First-principles data

Task: estimate the HSE06-D3(BJ) on r2SCAN+rVV10 geometries result for one Se atom on free-standing monolayer h-BN with a single B vacancy whose 3 rim atoms are replaced by O (remark: r2SCAN+rVV10 missed the one such barrier measured; bonds of the sheet break open; partly strain, at r2SCAN+rVV10's lattice constant).
Answer: energy relative to the free atom (at the transition state for passing through) 3.13 eV and energy relative to an adatom on the pristine sheet (at the transition state for passing through) 3.61 eV

Task: estimate the RPBE on r2SCAN+rVV10 geometries result for Ga adatom on free-standing 1L 1H-MoTe2 with one V_Mo point defect (remark: the same calculation in r2SCAN+rVV10 missed its lab check; the highest hop lies on one face, not in the crossing).
Answer: energy relative to the free atom (at the transition state for passing through) -1.46 eV and energy relative to an adatom on the pristine sheet (at the transition state for passing through) -0.70 eV